Calculated properties

* LaScAl2O6 (P-3m1): hybrid DFT (HSE06) optical absorption threshold at 10 per micron 5.642 eV, optical reflectance for 589 nm light 10.97 %, refractive index at 589 nm 1.991, extinction coefficient at 589 nm 0.000, refractive index at 193 nm 2.650, extinction coefficient at 193 nm 0.515